First-principles data

Calculations on the Sc_i defect in Si (charge 0, spin 3/2, about Td symmetry, nucleus: Si with 4 Si at 2.35 Å, 9.73 Å from the atom with the most spin, mean of 12 alike) with DD-PBE0 on HSE06 geometries (remark: the ground state is unsure; sensitive to the k-mesh; the isotropic part lacks core polarization) yield an isotropic hyperfine interaction with the ²⁹Si nucleus of -3.61 MHz and a ²⁹Si dipolar hyperfine coupling T (A∥ = a_iso + 2T) of -0.04 MHz.
With PBEsol on HSE06 geometries, we obtain for the N_i defect in β-Si3N4 (charge 0, spin 1/2, about Cs symmetry, nucleus: Si with 4 N at 1.68 to 1.71 Å, 1.68 Å from the atom with the most spin) (remark: the isotropic part lacks core polarization) an isotropic hyperfine interaction with the ²⁹Si nucleus of 12.6 MHz and a ²⁹Si dipolar hyperfine coupling T (A∥ = a_iso + 2T) of -1.30 MHz.